Computed values

Calculations on Sb on Hf's site in HfSiO4 in I41/amd (charge 0, spin 1/2, about D2d symmetry, nucleus: Hf with 8 O at 2.11 to 2.27 Å, 3.63 Å from the atom with the most spin, mean of 4 alike) with HSE06 (remark: this charge is never the stable one; the isotropic part lacks core polarization) yield a principal ¹⁷⁷Hf hyperfine value (smallest in size) of -2.79 MHz, a principal ¹⁷⁷Hf hyperfine value (middle in size) of -2.85 MHz and a principal ¹⁷⁷Hf hyperfine value (largest in size) of -3.14 MHz.

Calculations on Sc on Hf's site next to a vacancy of O in HfZrO4 in Pc (polar orthorhombic phase, Hf and Zr in alternate (001) planes, charge +2, spin 1/2, on the O site with 2 Hf and 1 Zr at a mean 2.11 Å, about C1 symmetry, nucleus: Hf with 7 O at 2.06 to 2.26 Å, 3.16 Å from the atom with the most spin) with HSE06 (remark: the isotropic part lacks core polarization) yield a principal ¹⁷⁷Hf hyperfine value (smallest in size) of -1.29 MHz, a principal ¹⁷⁷Hf hyperfine value (middle in size) of -1.89 MHz and a principal ¹⁷⁷Hf hyperfine value (largest in size) of -1.92 MHz.

With HSE06, we obtain for Zr on Hf's site next to interstitial N in monoclinic HfO2 in P21/c (charge +2, spin 1/2, about C1 symmetry, nucleus: Hf with 7 O at 2.03 to 2.26 Å and 1 N at 2.93 Å, 2.93 Å from the atom with the most spin) (remark: the isotropic part lacks core polarization) a principal ¹⁷⁷Hf hyperfine value (smallest in size) of 19.0 MHz, a principal ¹⁷⁷Hf hyperfine value (middle in size) of 19.3 MHz and a principal ¹⁷⁷Hf hyperfine value (largest in size) of 24.1 MHz.